{"compound": "YGe₂NbO₈", "space_group": "I4̄, tetragonal", "system": "neutral Nb interstitial, 24-atom cell", "method": "DFT (PBEsol)", "largest host-atom relaxation distance [Å]": 2.290}
{"compound": "MgZn₂Te₃", "space_group": "Pmm2, orthorhombic", "system": "neutral Zn interstitial, 24-atom cell", "method": "DFT (PBE)", "largest host-atom relaxation distance [Å]": 0.178}